Calculated properties

According to ωB97M-V//ωB97X-D3(BJ), gaseous Se(NCO) (name: (isocyanato)selenium) (remark: not checked against measurements) has an adiabatic ionization energy of 9.05 eV.
According to CCSD(T)//ωB97X-D3(BJ), gaseous CoCp(CO)2 (name: dicarbonyl(cyclopentadienyl)cobalt) (remark: a large triples correction) has an adiabatic ionization energy of 7.37 eV.